First-principles data

Within DFT (r2SCAN), Bi2RuSc8 (Immm) is found to have a plasma frequency of 1.89 eV, a rms Fermi velocity of 2.11 ×10⁵ m/s, a resistivity times mean free path of 32.5 ×10⁻¹⁶ Ω m², a lowest plasma frequency of 1.37 eV, a highest plasma frequency of 2.43 eV and a resistivity times mean free path along best axis of 21.0 ×10⁻¹⁶ Ω m². Within r²SCAN+U, Cu3F6Na (Cmmm) is found to have a resistivity times mean free path along worst axis of 71.9 ×10⁻¹⁶ Ω m² and a spin polarisation of current of -100 %.